Simulation summary

Crystal; Symmetry; Functional; Result
RbLi3Ta4O12; Im-3; SevenNet-l3i5 (machine-learned potential); lowest optical-branch frequency at the BZ center (negative for an imaginary mode) 25.32 cm⁻¹
Ca3PbSn2O9; P-3m1; r2SCAN; cell volume per atom 13.7 Å^3/atom